Simulation summary

With GGA-PBEsol, we obtain for BaGa2S2Te2 in Cccm an orientationally averaged electronic relative permittivity ε$_{r}$,∞ of 7.049 and a polarization-averaged long-wavelength refractive index of 2.655.

Calculations on CdBaB$_{2}$O$_{5}$ in C2, monoclinic with AM05 yield an orientationally averaged electronic relative permittivity ε$_{r}$,∞ of 3.169 and a polarization-averaged long-wavelength refractive index of 1.780.

With AK13, we obtain for ordered Ga$_{0.75}$Al$_{0.25}$P$_{0.5}$As$_{0.5}$ in Pmm2, orthorhombic an orientationally averaged electronic relative permittivity ε$_{r}$,∞ of 8.511 and a polarization-averaged long-wavelength refractive index of 2.917.

Calculations on ordered Sr$_{0.25}$Ca$_{0.75}$Te$_{0.5}$S$_{0.5}$ in Cmmm, orthorhombic (+1.5% biaxial strain in the (001) plane, other dimensions held) with AK13 yield an orientationally averaged electronic relative permittivity ε$_{r}$,∞ of 4.551 and a polarization-averaged long-wavelength refractive index of 2.133.

With r2SCAN+D4, we obtain for Cs2AlGaF8 in I4/mmm an orientationally averaged electronic relative permittivity ε$_{r}$,∞ of 2.225, a polarization-averaged long-wavelength refractive index of 1.492 and an extraordinary minus ordinary refractive index of -0.017.

Calculations on Cu$_{2}$TlCsBr$_{3}$Cl in P1, triclinic (+2.4% biaxial strain in the (001) plane, other dimensions held) with r2SCAN+D4 yield an orientationally averaged electronic relative permittivity ε$_{r}$,∞ of 3.269 and a polarization-averaged long-wavelength refractive index of 1.808.

With r2SCAN+D4, we obtain for AlAsO4 in I41/amd an orientationally averaged electronic relative permittivity ε$_{r}$,∞ of 3.491, a polarization-averaged long-wavelength refractive index of 1.868 and an extraordinary minus ordinary refractive index of 0.170. When AlAsO4 (trigonal, P3121) is measured, the refractive index is 1.596 (at 589.6 nm).

Calculations on Rb4K2OTe2 in I4/mmm with GGA-PBEsol yield an orientationally averaged electronic relative permittivity ε$_{r}$,∞ of 4.389 and a polarization-averaged long-wavelength refractive index of 2.095.